formula & space group & theory & computed minimum direct band gap [eV] \\
\hline
Mg2SI2 & P3m1 & r2SCAN+D3 & 2.85 \\